formula & case & theory & remark & charge state at the electrode Fermi level [e] & Bader electrons gained by the electrode from the defect \\
\hline
oxygen vacancy in TiN(001)/m-HfO$_{2}$(010)/TiN(001) stack with 7.5 extra O atoms per nm² & interface 2, m-HfO$_{2}$ side, 9.7 Å from the electrode's surface plane, site bonded to 4 Hf, 9.4×10¹³ /cm² & LAK & one site in one model & 1 & 0.37 \\